Compound & Method & Remark & Nearest-neighbor Pt distance at the saddle point of the minimum-barrier hop [Å] & z$_{TS}$ − z$_{top}$(clean) for the lowest-barrier hop [Å] & QTAIM (Bader) charge at the saddle point of the lowest-barrier hop [e] & Unsigned Hirshfeld spin moment of the adatom in the transition state for the easiest hop [μ_B] \\
\hline
isolated Co atom adsorbed on Ru(0001) covered by two pseudomorphic Pt overlayers & r2SCAN+rVV10 & the added element's arrangement is assumed & 2.38 & 1.89 & 0.68 & 2.47 \\